Calculated properties

crystal & symmetry & method & formation enthalpy [eV/atom] \\
\hline
Cu16Mo7O28(SeO4) & I222 & r2SCANh & -1.26 \\